Simulation summary

Task: estimate the WC result for Tl4CuAg3S4 [I-42m] (remark: doubtful: it includes the strain energy of another functional's geometry).
Answer: formation energy from the elements -0.18 eV/atom

Task: estimate the PBEsol result for ScInCdSe3 [Cmcm].
Answer: electron effective mass 0.62 m₀

Task: estimate the WC result for Mo3Ag [Pm-3n].
Answer: volume 15.7 Å³/atom

Task: estimate the HSE06 result for CsCuS [Cmcm].
Answer: calculated band gap Eg 2.70 eV